| Compound | Symmetry | System | Theory | Remark | Mean electron effective mass [m_e] |
|---|---|---|---|---|---|
| Ba4Mg4AsP3O2 | Amm2, orthorhombic | - | DFT (r2SCAN) | - | 0.24 |
| NaLi2AgIn2Ga2S8 | C2, monoclinic | - | DFT (PBEsol) | - | 0.23 |
| intermetallic Ta2Pt2AlIn | P-4m2, tetragonal | - | DFT (r2SCAN) | - | 0.23 |
| MgCd4SeTe4 | Cm, monoclinic | - | DFT (PBEsol) | - | 0.08 |
| CuAl2AsSe2 | I-4m2 | - | vdW-DF2 | - | 0.13 |
| hafnium titanium tin sulfide HfTiSnS6 | R3, rhombohedral | - | N12-SX | - | 0.78 |
| LiYPo2 | R-3m, rhombohedral | - | rev-vdW-DF2 | - | 0.38 |
| NaCu3ZrSe2S2 | Cmm2, orthorhombic | - | DFT (PBEsol) | - | 0.29 |
| CaTlSCl | R3m | sheet, 1 layer | hybrid DFT (HSE06) | - | 0.88 |
| magnesium mercury zinc sulfide MgHgZn2S4 | Cm, monoclinic | - | vdW-DF-C09 | - | 0.15 |
| Os2Sb2TeS | P-1, triclinic | - | MS-PBEl | - | 0.50 |
| CsMgTlCl6 | P312 | - | HLE16 | - | 2.37 |
| Pb3S2I2 | C2/m, monoclinic | - | HLE17 | doubtful | 0.52 |
| RhPCl2 | P3m1, trigonal | - | r2SCAN+D3(BJ) | - | 0.63 |
| Te2Se | P63mc | - | r2SCAN+D4 | - | 0.12 |
| boron monoselenide | Fmm2, orthorhombic | ultrathin sheet, 2-layer slab | revTPSS | doubtful | 0.30 |
| SrZnBiH | P3m1 | - | r2SCAN+D4 | - | 0.07 |
| strontium calcium zirconium oxide SrCa3Zr4O12 | Pm, monoclinic | - | MS0 | - | 0.82 |
| Sc2SbAsO8 | P-1, triclinic | - | DFT (r2SCAN) | - | 0.50 |
| B3N2P | I-4m2, tetragonal | - | r2SCAN+D3(BJ)-ATM | - | 0.43 |
| K2SBr6 | Fm-3m, cubic | - | WC | - | 0.29 |
| BaMnAs2O8 | C2/m, monoclinic | - | MGGAC | not the ground state; doubtful | 1.87 |
| calcium zirconium oxide Ca2ZrO4 | Pbam, orthorhombic | - | DFT (r2SCAN) | - | 0.96 |
| Mg2GeSiO6 | Cc, monoclinic | - | DFT (r2SCAN) | - | 0.45 |
| rutile-type zirconium(IV) oxide | - | - | DFT (r2SCAN) | doubtful | 0.82 |
| Zn5S2SeTe2 | Cm, monoclinic | - | r2SCAN+rVV10 | - | 0.14 |
| Ag2SiSe3 | P21/c, monoclinic | - | DFT (PBEsol) | - | 0.13 |
| HfMo2O8 | P-3m1 | sheet, 2 layers | rev-vdW-DF2 | - | 0.69 |
| Sb6SeTe8 | C2/m | sheet, 2 layers | r2SCAN+D3(BJ) | - | 0.11 |
| Zn3STe2 | Imm2, orthorhombic | - | WC | - | 0.11 |
| MgZnGaPN4 | Pc | - | MGGAC | - | 0.33 |
| indium gallium sulfide InGaS2 | C2/c, monoclinic | - | hybrid DFT (HSE06) | - | 0.29 |